First-principles data

ordered In0.5Ga0.5Sb (space group P3m1), (11-20) facet, 11.1-Å-thick slab
functional: LDA
ionization energy: 4.73 eV

Al3As2Sb (space group Imm2), (010) facet, 18.8-Å-thick slab
functional: PBE
ionization energy: 4.85 eV

ordered In0.75Ga0.25Se, ultrathin sheet
functional: r²SCAN+D4
remark: doubtful
ionization energy: 6.30 eV

InCu3O2 (space group P2), (100) surface, 4.6 Å film
functional: PBE
ionization energy: 4.36 eV

CaSO4 (space group F-43m), (110) surface, 6.0 Å film
functional: HSE06@PBE
ionization energy: 8.80 eV

ordered NbMo0.5W0.5Se4, ultrathin sheet
functional: HSE06
ionization energy: 5.78 eV

MoSTe, neutral antisite Te on the S sublattice in a sheet, 36 atoms/cell
functional: HSE06
remark: doubtful
ionization energy: 4.94 eV

cadmium antimonide (space group Pbca), (010) facet, 4.1-Å-thick slab
functional: PBE+D3(BJ)
ionization energy: 4.36 eV